potassium metaplumbate (K<sub>2</sub>PbO<sub>3</sub>) [Cmc2<sub>1</sub>], Sc incorporated on the Pb sublattice, 1 of 6 replaced
functional: vdW-DF-cx
cell spin magnetic moment: 0.998 μ_B
largest local magnetic moment (spin contribution): 0.611 μ_B

BiSrCsBr<sub>6</sub> [P312], neutral Bi-on-Br antisite defect, cell size N<sub>atoms</sub> = 27
functional: PBEsol+D3(BJ)
cell spin magnetic moment: 1.999 μ_B
largest local magnetic moment (spin contribution): 0.809 μ_B

delafossite YCuO2 [R-3m], Ti substituting for Y, 1 in 7
functional: PBEsol
cell spin magnetic moment: 1 μ_B
largest local magnetic moment (spin contribution): 0.642 μ_B

VGa<sub>4</sub>O<sub>8</sub> [C2/m], Sn incorporated on the Ga sublattice (4-fold site), 1 of 8 replaced
functional: r²SCAN
cell spin magnetic moment: 3 μ_B
largest local magnetic moment (spin contribution): 1.281 μ_B

Hf<sub>3</sub>Si<sub>3</sub>N<sub>8</sub> [C2], neutral Si vacancy (site 2 of 2), cell size N<sub>atoms</sub> = 28
functional: r²SCAN
remark: doubtful: the cell, or its vacuum, may be too small for this result
cell spin magnetic moment: 2 μ_B
largest local magnetic moment (spin contribution): 0.339 μ_B

H<sub>6</sub>AsNO<sub>4</sub> [I-42d], S incorporated on the N sublattice, 1 of 4 replaced
functional: AM05
cell spin magnetic moment: 1 μ_B

ilmenite CdSnO3 [R-3], Cr substituting for Sn, 1 in 8
functional: TM
cell spin magnetic moment: 2 μ_B
largest local magnetic moment (spin contribution): 1.888 μ_B

Ti2BrI5 [Amm2], Se substituting for I (site 2 of 3), 1 in 20
functional: TM
remark: doubtful: the cells may differ in a second way, such as a distortion that only some of them made, so their differences needn't come from the stated change
cell spin magnetic moment: 1 μ_B
largest local magnetic moment (spin contribution): 0.376 μ_B

HfCoF<sub>6</sub> [Fm-3m], Cu incorporated on the Co sublattice, 1 of 4 replaced
functional: r2SCAN+rVV10
cell spin magnetic moment: 10 μ_B
largest local magnetic moment (spin contribution): 2.764 μ_B

ZnK₄Sb₂ [R3̄m, no. 166], silver substituting for zinc, sublattice concentration 1/4
functional: HSE06
cell spin magnetic moment: 1 μ_B
largest local magnetic moment (spin contribution): 0.229 μ_B

ordered Cs<sub>0.2</sub>Rb<sub>0.8</sub>I [Immm], Te incorporated on the I sublattice (site 1 of 3), 1 of 15 replaced
functional: r2SCAN+D3(BJ)-ATM
cell spin magnetic moment: 1 μ_B
largest local magnetic moment (spin contribution): 0.808 μ_B

ilmenite-type zinc metasilicate [R-3], Cr incorporated on the Si sublattice, 1 of 8 replaced
functional: optPBE-vdW
cell spin magnetic moment: 2.001 μ_B
largest local magnetic moment (spin contribution): 1.983 μ_B

Cd4Hg3Te7 [C2], V substituting for Cd (site 3 of 4), 1 in 8
functional: r2SCAN+D3(BJ)-ATM
cell spin magnetic moment: 2.944 μ_B
largest local magnetic moment (spin contribution): 2.606 μ_B

Pt<sub>14</sub>MnNb [P4/mmm], neutral Pt vacancy (site 2 of 5), cell size N<sub>atoms</sub> = 32
functional: r²SCAN
remark: doubtful
cell spin magnetic moment: 9.198 μ_B

HfZnN<sub>2</sub> [I-42d], neutral N vacancy, cell size N<sub>atoms</sub> = 32
functional: PBEsol
cell spin magnetic moment: 0.949 μ_B
largest local magnetic moment (spin contribution): 0.053 μ_B

inverse spinel nickel gallium oxide [Imma], F incorporated on the O sublattice (next to 3 Ga and 1 Ni), 1 of 16 replaced
functional: r2SCAN+rVV10
remark: not the ground state; doubtful: the moment doesn't fit the electron count, so bands are partly filled on this k-mesh
cell spin magnetic moment: 7.625 μ_B
largest local magnetic moment (spin contribution): 1.646 μ_B

wolframite-type scandium orthotantalate, Au incorporated on the Sc sublattice, 1 of 4 replaced
functional: r²SCAN
cell spin magnetic moment: 2 μ_B
largest local magnetic moment (spin contribution): 0.940 μ_B

Bi<sub>2</sub>SrO<sub>4</sub> [C2/m], Mg incorporated on the Bi sublattice (site 2 of 2), 1 of 8 replaced
functional: vdW-DF-cx
cell spin magnetic moment: 0.999 μ_B
largest local magnetic moment (spin contribution): 0.585 μ_B

NbLaBa<sub>2</sub>O<sub>6</sub> [C2/m], Sc incorporated on the Ba sublattice, 1 of 6 replaced
functional: r2SCAN+D3(BJ)-ATM
cell spin magnetic moment: 1 μ_B
largest local magnetic moment (spin contribution): 0.212 μ_B

MgCaF<sub>4</sub> [C2/c], neutral interstitial Cu atom, cell size N<sub>atoms</sub> = 24
functional: PBEsol
cell spin magnetic moment: 0.960 μ_B
largest local magnetic moment (spin contribution): 0.163 μ_B

zinc-blende aluminium phosphide, vanadium incorporated on the Al sublattice, 1 of 27 replaced
functional: HSE06
cell spin magnetic moment: 2 μ_B
largest local magnetic moment (spin contribution): 1.939 μ_B

tetragonal barium tungsten oxide, Ni incorporated on the W sublattice, 1 of 8 replaced
functional: r2SCAN+rVV10
cell spin magnetic moment: 4 μ_B
largest local magnetic moment (spin contribution): 1.542 μ_B

V<sub>2</sub>UO<sub>6</sub> [P-31m], Fe incorporated on the vanadium sublattice, 1 of 6 replaced
functional: r²SCAN
cell spin magnetic moment: 15 μ_B
largest local magnetic moment (spin contribution): 3.887 μ_B

ordered VSnS<sub>1.5</sub>Se<sub>2.5</sub>, neutral Se vacancy (site 1 of 5) in a sheet, cell size N<sub>atoms</sub> = 36
functional: N12
remark: doubtful: the moment doesn't fit the electron count, so bands are partly filled on this k-mesh
cell spin magnetic moment: 7.46 μ_B
largest local magnetic moment (spin contribution): 1.244 μ_B

SnCsF<sub>2</sub>Br [Cm], neutral interstitial Li atom, cell size N<sub>atoms</sub> = 35
functional: AM05
cell spin magnetic moment: 1 μ_B
largest local magnetic moment (spin contribution): 0.636 μ_B

LaBaF<sub>5</sub> [C2/c], neutral interstitial Cu atom, cell size N<sub>atoms</sub> = 28
functional: r²SCAN
cell spin magnetic moment: 1 μ_B
largest local magnetic moment (spin contribution): 0.131 μ_B

kagome-staircase nickel orthovanadate, Li incorporated on the vanadium sublattice, 1 of 4 replaced
functional: PBEsol
remark: doubtful: the moment doesn't fit the electron count, so bands are partly filled on this k-mesh
cell spin magnetic moment: 9.617 μ_B
largest local magnetic moment (spin contribution): 1.425 μ_B

SrLa2RuO6 [R-3], neutral La vacancy, 30-atom cell
functional: r²SCAN
cell spin magnetic moment: 9 μ_B
largest local magnetic moment (spin contribution): 1.823 μ_B

GeCu<sub>2</sub>O<sub>4</sub> [C2/c], Ti incorporated on the Ge sublattice, 1 of 4 replaced
functional: PBEsol+U
cell spin magnetic moment: 0.000 μ_B
largest local magnetic moment (spin contribution): 0.690 μ_B

lutetium vanadate (LuVO<sub>4</sub>) [C2/c], Ga incorporated on the vanadium sublattice, 1 of 4 replaced
functional: r²SCAN
cell spin magnetic moment: 2 μ_B
largest local magnetic moment (spin contribution): 0.642 μ_B

LiCO<sub>2</sub> [P2<sub>1</sub>/c], N incorporated on the C sublattice, 1 of 8 replaced
functional: TASK
cell spin magnetic moment: 0.999 μ_B
largest local magnetic moment (spin contribution): 0.306 μ_B

potassium dichloroiodate(I) (KICl<sub>2</sub>) [C2/c], neutral Cl vacancy, cell size N<sub>atoms</sub> = 32
functional: WC
cell spin magnetic moment: 1 μ_B
largest local magnetic moment (spin contribution): 0.601 μ_B